A Va_Pt⁰ center (next to 6 La and 1 Ru) in La6RuPt2Pd [R3] (30-atom cell, μi = μi(pure element)) was studied in hybrid DFT (HSE06) (remark: doubtful: it includes the strain energy of another functional's geometry), where its defect formation enthalpy ΔHf equals 2.49 eV.

Within DFT (r2SCAN), an Ir_Ru⁰ center in VRuIr6 [P4/mmm] (32-atom cell, μi = μi(pure element)) is found to have a defect formation enthalpy ΔHf of 0.14 eV.

Within PET-OMAD-S (machine-learned potential), a Va_As⁰ center in GaAl3N3As [P3m1] (32-atom cell, μi = μi(pure element)) is found to have a defect formation enthalpy ΔHf of -0.59 eV.

Within hybrid DFT (HSE06), a Va_C⁰ center in GeSi6C [Pmm2] (32-atom cell, μi = μi(pure element)) (remark: doubtful: it includes the strain energy of another functional's geometry) is found to have a defect formation enthalpy ΔHf of 0.83 eV.

A Va_Cu⁰ center in CuTiZrS4 [Imma] (28-atom cell, μi = μi(pure element)) was studied in DFT-PBEsol, where its defect formation enthalpy ΔHf equals 0.37 eV.

Within r²SCAN+D3(BJ), a Sb_i⁰ center in Sb8Te3 [C2/m] (Sb-rich case, periodic cell with 33 atoms) is found to have a defect formation enthalpy ΔHf of 2.08 eV.

Within hybrid DFT (HSE06), an O_i⁰ center in Sr2OTe [P4/nmm] (32-atom cell, μi = μi(pure element)) is found to have a defect formation enthalpy ΔHf of -0.77 eV.

Within hybrid DFT (HSE06), a Va_Zr⁰ center (next to 5 Se and 1 Te) in a sheet of ordered ZrSe1.5Te0.5 (24-atom cell, μi = μi(pure element)) (remark: doubtful: it includes the strain energy of another functional's geometry) is found to have a defect formation enthalpy ΔHf of 6.02 eV.

An Al_i⁰ center in BaPt4Al6 [P-6m2] (33-atom cell, μi = μi(pure element)) was studied in MS1 (remark: doubtful: it includes the strain energy of another functional's geometry), where its defect formation enthalpy ΔHf equals 2.41 eV.

Within DFT-PBEsol, a La_Sr⁰ center in SrLa2InN [P4/mmm] (30-atom cell, μi = μi(pure element)) is found to have a defect formation enthalpy ΔHf of -0.57 eV.

Within DFT-PBEsol, an Al_C⁰ center (next to 6 W) in NbWAlC [P-3m1] (32-atom cell, μi = μi(pure element)) is found to have a defect formation enthalpy ΔHf of 4.66 eV.

Within DFT (r2SCAN), a neutral Y-on-Ag antisite in Y3Ag3SnSe8 [R-3m] (30-atom cell, from the pure elements) is found to have a defect formation enthalpy ΔHf of -4.64 eV.

Within DFT-PBEsol, a Va_Fr⁰ center in Fr2NaInBr6 [Fm-3m] (30-atom cell, μi = μi(pure element)) is found to have a defect formation enthalpy ΔHf of 4.91 eV.

A neutral O vacancy (next to 4 La) in La6ZrO12 [R-3] (38-atom cell, from the pure elements) was studied in SevenNet-l3i5 (machine-learned potential), where its defect formation enthalpy ΔHf equals -0.60 eV.

A neutral Sn interstitial in CaSnO3 [P21/c] (40-atom cell, from the pure elements) was studied in hybrid DFT (HSE06) (remark: doubtful: it includes the strain energy of another functional's geometry), where its defect formation enthalpy ΔHf equals 6.29 eV.

Within hybrid DFT (HSE06), an Y_Au⁰ center (next to 4 Al, 5 Au and 1 Y) in YAu8Al4 [P-1] (26-atom cell, μi = μi(pure element)) (remark: doubtful: it includes the strain energy of another functional's geometry) is found to have a defect formation enthalpy ΔHf of -1.49 eV.

A Va_C⁰ center in MgY3C [Pm-3m] (40-atom cell, μi = μi(pure element)) was studied in DFT-PBEsol, where its defect formation enthalpy ΔHf equals 0.88 eV.

A neutral Zn vacancy (site 2 of 4) in MgCdZn4S6 [P3m1] (36-atom cell, from the pure elements) was studied in r²SCAN+D3(BJ) (remark: doubtful: it includes the strain energy of another functional's geometry), where its defect formation enthalpy ΔHf equals 4.78 eV.

Within MACE-MPA-0 (machine-learned potential), a neutral Ca vacancy in CaIn2TiO6 [R3] (40-atom cell, from the pure elements) is found to have a defect formation enthalpy ΔHf of 7.33 eV.

A Va_Ni⁰ center in Cu2NiSnO4 [P2/m] (32-atom cell, μi = μi(pure element)) was studied in hybrid DFT (HSE06) (remark: doubtful: it includes the strain energy of another functional's geometry), where its defect formation enthalpy ΔHf equals 4.56 eV.

Within DFT (r2SCAN), a neutral O vacancy in V2OF4 [P-1] (28-atom cell, from the pure elements) is found to have a defect formation enthalpy ΔHf of 5.09 eV.

Within TM, a Va_Al⁰ center (site 2 of 8) in Al8N7P [Cm] (32-atom cell, μi = μi(pure element)) (remark: doubtful: it includes the strain energy of another functional's geometry) is found to have a defect formation enthalpy ΔHf of 4.11 eV.

Within DFT (LDA), a neutral Ge vacancy (next to 4 Si) in Ge3Si7C2 [Cm] (36-atom cell, from the pure elements) (remark: doubtful: it includes the strain energy of another functional's geometry) is found to have a defect formation enthalpy ΔHf of 2.50 eV.

A Va_P⁰ center (site 2 of 6) in GaAl6P6As [R3m] (42-atom cell, μi = μi(pure element)) was studied in hybrid DFT (HSE06) (remark: doubtful: it includes the strain energy of another functional's geometry), where its defect formation enthalpy ΔHf equals 4.09 eV.